Computed values

crystal; symmetry; system; theory; remark; result
zinc blende InP; F4̄3m, no. 216; interstitial titanium; DD-RSH-CAM; "a lower state may be missing; this method missed its lab check on levels"; emission bandwidth at room temperature for electron capture by a center of charge +3 0.26 eV
4H-SiC; -; substitutional gallium on the carbon site, Wyckoff 2b site, 4-fold coordinated by Si, mean neighbour distance 1.88 Å; HSE; not checked against measurements; PL band width W(300 K) for hole capture by the -1 state 0.42 eV
zinc blende ZnSe; -; substitutional copper on the zinc site; HSE; this method missed its lab check on levels; emission bandwidth at room temperature for electron capture by a center of charge 0 0.25 eV
cubic Y₂O₃; -; substitutional niobium on the yttrium site, at the 8a Wyckoff position with 6 O nearest neighbours, average distance 2.28 Å; DD-RSH-CAM; -; PL band width W(300 K) for hole capture by the +1 state 0.74 eV
h-BN; -; interstitial phosphorus; DD-RSH-CAM; "a lower state may be missing; this method missed its lab check on levels"; PL band width W(300 K) for hole capture by the -1 state 0.68 eV
C; Fd-3m; Y on C's site; DD-RSH-CAM; "not converged with the cell's size; this method missed its lab check on levels"; emission bandwidth at room temperature for electron capture by a center of charge 0 0.40 eV
cubic Cu₂O; Pn3̄m, no. 224; substitutional phosphorus on the oxygen site; HSE; not checked against measurements; emission bandwidth at room temperature for electron capture by a center of charge 0 0.24 eV
InAl7N8; Cm; Si on N's site, an ordered alloy, on the 2a site with 4 Al neighbours at a mean 1.94 Å; HSE; not checked against measurements; PL band width W(300 K) for hole capture by the -1 state 0.53 eV